r²SCAN run on ordered MnAlSi0.5Ge0.5 [Imma, orthorhombic] finished: magnetic moment = 0.65 μB/atom
r²SCAN run on CuCo4 [R-3m, rhombohedral], (10-11) surface, 8.5 Å thick layer finished: magnetic moment = 1.46 μB/atom
PBEsol run on RhTiCoSe4 [Cm, monoclinic], (010) surface, 5.2 Å thick layer finished: magnetic moment = 0.06 μB/atom
HSE06 run on AlPd3PtNi3 [C2/c, monoclinic] (remark: doubtful) finished: magnetic moment = 0.40 μB/atom
HISS run on Cu2AgNi [R3m, rhombohedral], (11-20) surface, 3.9 Å thick layer finished: magnetic moment = 0.25 μB/atom
TM run on GaNiFeMn [F-43m, cubic], (110) surface, 8.0 Å thick layer finished: magnetic moment = 1.25 μB/atom
LDA+SOC run on InNi2Np2 [P4/mbm, tetragonal] (remark: not the ground state) finished: magnetic moment = 1.13 μB/atom
PBEsol run on Co2Ni3 [I4/mmm], (110) surface, 5.2 Å film finished: magnetic moment = 1.17 μB/atom
r²SCAN run on RbTiSe2, (001) film, about 8 Å thick (on the ordered crystal's own axes) finished: magnetic moment = 0.25 μB/atom
r²SCAN run on ZnMo2, slab cut parallel to the (10-10) plane, ~12 Å thick ({211} of the parent cubic lattice), outermost Mo replaced by Nb finished: magnetic moment = 0.09 μB/atom
PBEsol run on Ir3Cr [Pm-3m, cubic], (311) surface, 4.6 Å thick layer finished: magnetic moment = 0.15 μB/atom
r2SCAN+D3(BJ)-ATM run on VRb2Cl3F [Immm, orthorhombic], (100) surface, 10.5 Å thick layer (remark: not the ground state) finished: magnetic moment = 0.43 μB/atom
N12-SX run on Nb2YGdO8 [I-4m2, tetragonal] finished: magnetic moment = 0.58 μB/atom
LDA (VWN) run on manganese aluminum [Pm-3m, cubic] finished: magnetic moment = 0.96 μB/atom
r²SCAN run on PtCo5Fe3 [Imm2, orthorhombic] finished: magnetic moment = 2.01 μB/atom
r2SCAN+D3(BJ)-ATM run on TiRb2F5 [Immm, orthorhombic], (010) surface, 15.8 Å thick layer finished: magnetic moment = 0.12 μB/atom
HSE06 run on Ni2Co, slab cut parallel to the (001) plane, approximately 12 Å thick, {111} in cubic notation finished: magnetic moment = 1.19 μB/atom
r2SCAN+rVV10 run on Cu2NiCo4 [R3m, rhombohedral], (11-20) surface, 4.9 Å thick layer finished: magnetic moment = 1.22 μB/atom
r²SCAN run on PtFe2Ta [I-4m2, tetragonal], (100) surface, 3.7 Å thick layer finished: magnetic moment = 1.15 μB/atom
SCAN+rVV10 run on Mn2MgF6 [R-3, rhombohedral], (0001) surface, 10.1 Å thick layer finished: magnetic moment = 1.11 μB/atom
optPBE-vdW run on VHfS2Se2 [Cm, monoclinic], 2D sheet, 2-layer finished: magnetic moment = 0.18 μB/atom
HISS run on MnRbFrF6 [F-43m, cubic] finished: magnetic moment = 0.33 μB/atom
r²SCAN run on MoZr2O6 [C2/m, monoclinic] finished: magnetic moment = 0.22 μB/atom
r²SCAN run on FeYGe2 [R-3m, rhombohedral], (11-20) surface, 6.0 Å thick layer (remark: not the ground state) finished: magnetic moment = 0.68 μB/atom